Compound  Space group  Case  Functional  Result
PdCu4Sb  F-43m  at 12 GPa  HSE06  computed E_gap 0.00 eV
LiRhSnZr  No. 216  -  MVS  effective mass of electrons 2.39 m₀